DFT results

We ran WC on In5As3S3 in Pmm2 (remark: doubtful: it includes the strain energy of another functional's geometry) and found that its formation energy from the elements is -0.4 eV/atom.